Computed values

Calculations on intermetallic V<sub>2</sub>ReRu (P4/mmm) with r²SCAN yield a mean Bader basin volume (V) of 9.1 Å³, a mean Bader basin volume (Re) of 18.4 Å³ and a mean Bader basin volume (Ru) of 17.7 Å³.
Calculations on intermetallic AgZn<sub>4</sub>Ga (F-43m) with r²SCAN yield a mean Bader basin volume (Ag) of 19.0 Å³, a mean Bader basin volume (Zn) of 14.1 Å³ and a mean Bader basin volume (Ga) of 17.9 Å³.
With r2SCAN+rVV10, we obtain for Ag(BF<sub>4</sub>)<sub>2</sub> (C2/m) a mean Bader basin volume (Ag) of 15.1 Å³, a mean Bader basin volume (B) of 1.0 Å³ and a mean Bader basin volume (F) of 13.2 Å³.
Calculations on C4H10Cl2NOP (P21/c) with r2SCAN+rVV10 yield a mean Bader basin volume (C) of 8.7 Å³, a mean Bader basin volume (H) of 6.7 Å³, a mean Bader basin volume (P) of 4.6 Å³, a mean Bader basin volume (O) of 19.0 Å³, a mean Bader basin volume (N) of 14.1 Å³ and a mean Bader basin volume (Cl) of 32.1 Å³.
Calculations on Na<sub>2</sub>C<sub>3</sub>O<sub>2</sub> (C2/c) with r²SCAN yield a mean Bader basin volume (Na) of 9.0 Å³, a mean Bader basin volume (C) of 13.7 Å³ and a mean Bader basin volume (O) of 17.1 Å³.
With r²SCAN, we obtain for copper indium sulfide (Cu<sub>2</sub>InS<sub>3</sub>) (Cc) a mean Bader basin volume (Cu) of 13.5 Å³, a mean Bader basin volume (In) of 18.4 Å³ and a mean Bader basin volume (S) of 24.5 Å³.
Calculations on aluminum chromium vanadium selenide (AlCr<sub>3</sub>VSe<sub>8</sub>) (R3m) with r²SCAN yield a mean Bader basin volume (Al) of 6.7 Å³, a mean Bader basin volume (Cr) of 10.6 Å³, a mean Bader basin volume (V) of 10.3 Å³ and a mean Bader basin volume (Se) of 28.9 Å³.
Calculations on barium tungsten sulfide (Ba<sub>2</sub>WS<sub>5</sub>) (I4mm) with r2SCAN+rVV10 yield a mean Bader basin volume (Ba) of 26.7 Å³, a mean Bader basin volume (W) of 14.0 Å³ and a mean Bader basin volume (S) of 29.1 Å³.